DFT results

scalar-relativistic r²SCAN run on zirconium–tantalum neutral-atom pair in isolation, best candidate found for the electronic ground state finished: highest occupied orbital energy (1.4 Å apart) = -3.36 eV, highest occupied orbital energy (1.5 Å apart) = -2.87 eV, highest occupied orbital energy (1.6 Å apart) = -2.56 eV, highest occupied orbital energy (1.8 Å apart) = -3.68 eV, highest occupied orbital energy (2 Å apart) = -3.38 eV
scalar-relativistic r²SCAN run on calcium–zirconium neutral-atom pair in isolation, best candidate found for the electronic ground state finished: highest occupied orbital energy (2 Å apart) = -3.13 eV, highest occupied orbital energy (2.2 Å apart) = -3.38 eV, highest occupied orbital energy (2.4 Å apart) = -3.33 eV, highest occupied orbital energy (2.6 Å apart) = -3.19 eV
scalar-relativistic r²SCAN run on hydrogen–rubidium neutral-atom pair in isolation, best candidate found for the electronic ground state finished: highest occupied orbital energy (1.2 Å apart) = -2.74 eV, highest occupied orbital energy (1.3 Å apart) = -2.87 eV, highest occupied orbital energy (1.4 Å apart) = -3.00 eV, highest occupied orbital energy (1.5 Å apart) = -3.12 eV, highest occupied orbital energy (1.6 Å apart) = -3.22 eV, highest occupied orbital energy (1.8 Å apart) = -3.34 eV
scalar-relativistic r²SCAN run on an isolated pair of neutral H and Kr atoms, lowest electronic state found finished: highest occupied orbital energy (0.05 Å apart) = -2.46 eV, highest occupied orbital energy (0.07 Å apart) = -2.46 eV, highest occupied orbital energy (0.1 Å apart) = -2.46 eV, highest occupied orbital energy (0.125 Å apart) = -2.46 eV, highest occupied orbital energy (0.15 Å apart) = -2.46 eV, highest occupied orbital energy (0.2 Å apart) = -2.46 eV
scalar-relativistic r²SCAN run on boron–argon neutral-atom pair in isolation, best candidate found for the electronic ground state finished: highest occupied orbital energy (0.3 Å apart) = -1.92 eV, highest occupied orbital energy (0.35 Å apart) = -2.17 eV, highest occupied orbital energy (0.4 Å apart) = -2.28 eV, highest occupied orbital energy (0.45 Å apart) = -2.32 eV, highest occupied orbital energy (0.5 Å apart) = -2.30 eV, highest occupied orbital energy (0.6 Å apart) = -3.85 eV
scalar-relativistic r²SCAN run on system of two uncharged Ag atoms in free space, best candidate found for the electronic ground state finished: highest occupied orbital energy (0.8 Å apart) = -6.18 eV, highest occupied orbital energy (0.9 Å apart) = -6.70 eV, highest occupied orbital energy (1 Å apart) = -4.48 eV, highest occupied orbital energy (1.1 Å apart) = -5.28 eV, highest occupied orbital energy (1.2 Å apart) = -4.66 eV, highest occupied orbital energy (1.3 Å apart) = -4.32 eV
scalar-relativistic r²SCAN run on rhodium–mercury neutral-atom pair in isolation, best candidate found for the electronic ground state finished: highest occupied orbital energy (1.5 Å apart) = -4.38 eV, highest occupied orbital energy (1.6 Å apart) = -4.33 eV, highest occupied orbital energy (1.8 Å apart) = -4.01 eV, highest occupied orbital energy (2 Å apart) = -3.57 eV, highest occupied orbital energy (2.2 Å apart) = -3.90 eV, highest occupied orbital energy (2.4 Å apart) = -4.00 eV
scalar-relativistic r²SCAN run on yttrium–tin neutral-atom pair in isolation, best candidate found for the electronic ground state finished: highest occupied orbital energy (1.3 Å apart) = -3.60 eV, highest occupied orbital energy (1.4 Å apart) = -3.18 eV, highest occupied orbital energy (1.5 Å apart) = -3.78 eV, highest occupied orbital energy (1.6 Å apart) = -3.76 eV, highest occupied orbital energy (1.8 Å apart) = -3.79 eV, highest occupied orbital energy (2 Å apart) = -3.90 eV
scalar-relativistic r²SCAN run on an isolated pair of neutral Mg and Xe atoms, lowest electronic state found finished: highest occupied orbital energy (1.1 Å apart) = -3.01 eV, highest occupied orbital energy (1.2 Å apart) = -3.08 eV, highest occupied orbital energy (1.3 Å apart) = -3.17 eV, highest occupied orbital energy (1.4 Å apart) = -3.24 eV, highest occupied orbital energy (1.5 Å apart) = -3.29 eV, highest occupied orbital energy (1.6 Å apart) = -3.31 eV
scalar-relativistic r²SCAN run on molybdenum–technetium neutral-atom pair in isolation, best candidate found for the electronic ground state finished: highest occupied orbital energy (0.3 Å apart) = -4.15 eV, highest occupied orbital energy (0.35 Å apart) = -2.88 eV, highest occupied orbital energy (0.4 Å apart) = -3.00 eV, highest occupied orbital energy (0.45 Å apart) = -3.39 eV, highest occupied orbital energy (0.5 Å apart) = -3.90 eV, highest occupied orbital energy (0.6 Å apart) = -3.75 eV
scalar-relativistic r²SCAN run on palladium–barium neutral-atom pair in isolation, best candidate found for the electronic ground state finished: highest occupied orbital energy (0.35 Å apart) = -5.34 eV, highest occupied orbital energy (0.4 Å apart) = -5.03 eV, highest occupied orbital energy (0.45 Å apart) = -4.22 eV, highest occupied orbital energy (0.5 Å apart) = -4.05 eV, highest occupied orbital energy (0.6 Å apart) = -4.91 eV, highest occupied orbital energy (0.7 Å apart) = -3.34 eV
scalar-relativistic r²SCAN run on neon–lanthanum neutral-atom pair in isolation, best candidate found for the electronic ground state finished: highest occupied orbital energy (3 Å apart) = -2.85 eV
scalar-relativistic r²SCAN run on lithium–indium neutral-atom pair in isolation, best candidate found for the electronic ground state finished: highest occupied orbital energy (2.4 Å apart) = -3.12 eV
scalar-relativistic r²SCAN run on beryllium–strontium neutral-atom pair in isolation, best candidate found for the electronic ground state finished: highest occupied orbital energy (2.4 Å apart) = -3.25 eV, highest occupied orbital energy (2.6 Å apart) = -3.00 eV, highest occupied orbital energy (2.8 Å apart) = -3.29 eV, highest occupied orbital energy (3 Å apart) = -3.37 eV
scalar-relativistic r²SCAN run on arsenic–thallium neutral-atom pair in isolation, best candidate found for the electronic ground state finished: highest occupied orbital energy (0.35 Å apart) = -3.55 eV, highest occupied orbital energy (0.4 Å apart) = -4.35 eV, highest occupied orbital energy (0.45 Å apart) = -3.60 eV, highest occupied orbital energy (0.5 Å apart) = -2.69 eV, highest occupied orbital energy (0.6 Å apart) = -2.75 eV, highest occupied orbital energy (0.7 Å apart) = -2.73 eV
scalar-relativistic r²SCAN run on hydrogen–fluorine neutral-atom pair in isolation, best candidate found for the electronic ground state finished: highest occupied orbital energy (0.05 Å apart) = -13.91 eV, highest occupied orbital energy (0.07 Å apart) = -13.75 eV, highest occupied orbital energy (0.1 Å apart) = -13.40 eV, highest occupied orbital energy (0.125 Å apart) = -13.09 eV, highest occupied orbital energy (0.15 Å apart) = -12.81 eV, highest occupied orbital energy (0.2 Å apart) = -12.39 eV
scalar-relativistic r²SCAN run on potassium–cobalt neutral-atom pair in isolation, best candidate found for the electronic ground state finished: highest occupied orbital energy (1.8 Å apart) = -3.55 eV, highest occupied orbital energy (2 Å apart) = -3.57 eV, highest occupied orbital energy (2.2 Å apart) = -3.34 eV, highest occupied orbital energy (2.4 Å apart) = -2.89 eV
scalar-relativistic r²SCAN run on argon–cadmium neutral-atom pair in isolation, best candidate found for the electronic ground state finished: highest occupied orbital energy (2.2 Å apart) = -4.72 eV, highest occupied orbital energy (2.4 Å apart) = -4.99 eV, highest occupied orbital energy (2.6 Å apart) = -5.22 eV, highest occupied orbital energy (2.8 Å apart) = -5.40 eV, highest occupied orbital energy (3 Å apart) = -5.54 eV, highest occupied orbital energy (3.25 Å apart) = -5.66 eV
scalar-relativistic r²SCAN run on neon–calcium neutral-atom pair in isolation, best candidate found for the electronic ground state finished: highest occupied orbital energy (2.6 Å apart) = -3.61 eV, highest occupied orbital energy (2.8 Å apart) = -3.66 eV, highest occupied orbital energy (3 Å apart) = -3.70 eV, highest occupied orbital energy (3.25 Å apart) = -3.74 eV, highest occupied orbital energy (3.5 Å apart) = -3.77 eV
scalar-relativistic r²SCAN run on bromine–rubidium neutral-atom pair in isolation, best candidate found for the electronic ground state finished: highest occupied orbital energy (0.3 Å apart) = -5.28 eV, highest occupied orbital energy (0.35 Å apart) = -4.64 eV, highest occupied orbital energy (0.4 Å apart) = -3.78 eV, highest occupied orbital energy (0.45 Å apart) = -4.54 eV, highest occupied orbital energy (0.5 Å apart) = -5.21 eV, highest occupied orbital energy (0.6 Å apart) = -4.36 eV
scalar-relativistic r²SCAN run on copper–cesium neutral-atom pair in isolation, best candidate found for the electronic ground state finished: highest occupied orbital energy (1.4 Å apart) = -3.10 eV, highest occupied orbital energy (1.5 Å apart) = -3.08 eV, highest occupied orbital energy (1.6 Å apart) = -3.08 eV, highest occupied orbital energy (1.8 Å apart) = -3.13 eV, highest occupied orbital energy (2 Å apart) = -3.22 eV, highest occupied orbital energy (2.2 Å apart) = -3.32 eV
scalar-relativistic r²SCAN run on system of two uncharged Ru atoms in free space, best candidate found for the electronic ground state finished: highest occupied orbital energy (0.3 Å apart) = -5.02 eV, highest occupied orbital energy (0.35 Å apart) = -4.27 eV, highest occupied orbital energy (0.4 Å apart) = -4.08 eV, highest occupied orbital energy (0.45 Å apart) = -4.11 eV, highest occupied orbital energy (0.5 Å apart) = -4.79 eV, highest occupied orbital energy (0.6 Å apart) = -4.24 eV
scalar-relativistic r²SCAN run on cobalt–tin neutral-atom pair in isolation, best candidate found for the electronic ground state finished: highest occupied orbital energy (1.3 Å apart) = -3.84 eV, highest occupied orbital energy (1.4 Å apart) = -4.09 eV, highest occupied orbital energy (1.5 Å apart) = -3.95 eV, highest occupied orbital energy (1.6 Å apart) = -4.36 eV, highest occupied orbital energy (1.8 Å apart) = -4.68 eV, highest occupied orbital energy (2 Å apart) = -4.80 eV
scalar-relativistic r²SCAN run on an isolated pair of neutral Ru and Pb atoms, lowest electronic state found finished: highest occupied orbital energy (1.5 Å apart) = -3.88 eV, highest occupied orbital energy (1.6 Å apart) = -3.91 eV, highest occupied orbital energy (1.8 Å apart) = -4.31 eV, highest occupied orbital energy (2 Å apart) = -4.39 eV, highest occupied orbital energy (2.2 Å apart) = -4.18 eV, highest occupied orbital energy (2.4 Å apart) = -4.10 eV
scalar-relativistic r²SCAN run on silicon–rhodium neutral-atom pair in isolation, best candidate found for the electronic ground state finished: highest occupied orbital energy (1.1 Å apart) = -3.36 eV, highest occupied orbital energy (1.2 Å apart) = -3.54 eV, highest occupied orbital energy (1.3 Å apart) = -3.76 eV, highest occupied orbital energy (1.4 Å apart) = -3.97 eV, highest occupied orbital energy (1.5 Å apart) = -4.12 eV, highest occupied orbital energy (1.6 Å apart) = -4.24 eV
scalar-relativistic r²SCAN run on copper–zirconium neutral-atom pair in isolation, best candidate found for the electronic ground state finished: highest occupied orbital energy (1.2 Å apart) = -3.96 eV, highest occupied orbital energy (1.3 Å apart) = -3.86 eV, highest occupied orbital energy (1.4 Å apart) = -3.73 eV, highest occupied orbital energy (1.5 Å apart) = -3.57 eV, highest occupied orbital energy (1.6 Å apart) = -3.43 eV, highest occupied orbital energy (1.8 Å apart) = -3.72 eV
scalar-relativistic r²SCAN run on nitrogen–zinc neutral-atom pair in isolation, best candidate found for the electronic ground state finished: highest occupied orbital energy (1.5 Å apart) = -5.43 eV, highest occupied orbital energy (1.6 Å apart) = -5.22 eV, highest occupied orbital energy (1.8 Å apart) = -5.35 eV, highest occupied orbital energy (2 Å apart) = -5.55 eV
scalar-relativistic r²SCAN run on system of two uncharged K atoms in free space, best candidate found for the electronic ground state finished: highest occupied orbital energy (1.8 Å apart) = -2.87 eV, highest occupied orbital energy (2 Å apart) = -2.88 eV, highest occupied orbital energy (2.2 Å apart) = -2.88 eV, highest occupied orbital energy (2.4 Å apart) = -2.86 eV, highest occupied orbital energy (2.6 Å apart) = -2.83 eV, highest occupied orbital energy (2.8 Å apart) = -2.79 eV
scalar-relativistic r²SCAN run on an isolated pair of neutral Al and Sb atoms, lowest electronic state found (remark: the basis may hold a barely bound electron too tightly) finished: highest occupied orbital energy (0.4 Å apart) = -0.27 eV
scalar-relativistic r²SCAN run on magnesium–palladium neutral-atom pair in isolation, best candidate found for the electronic ground state finished: highest occupied orbital energy (1.8 Å apart) = -4.97 eV, highest occupied orbital energy (2 Å apart) = -4.68 eV, highest occupied orbital energy (2.2 Å apart) = -4.48 eV
scalar-relativistic r²SCAN run on iodine–barium neutral-atom pair in isolation, best candidate found for the electronic ground state finished: highest occupied orbital energy (0.8 Å apart) = -3.96 eV, highest occupied orbital energy (0.9 Å apart) = -3.32 eV, highest occupied orbital energy (1 Å apart) = -3.13 eV, highest occupied orbital energy (1.1 Å apart) = -2.75 eV, highest occupied orbital energy (1.2 Å apart) = -1.89 eV, highest occupied orbital energy (1.3 Å apart) = -2.69 eV
scalar-relativistic r²SCAN run on silicon–argon neutral-atom pair in isolation, best candidate found for the electronic ground state finished: highest occupied orbital energy (1.6 Å apart) = -3.83 eV, highest occupied orbital energy (1.8 Å apart) = -4.03 eV, highest occupied orbital energy (2 Å apart) = -4.19 eV, highest occupied orbital energy (2.2 Å apart) = -4.33 eV, highest occupied orbital energy (2.4 Å apart) = -4.46 eV, highest occupied orbital energy (2.6 Å apart) = -4.58 eV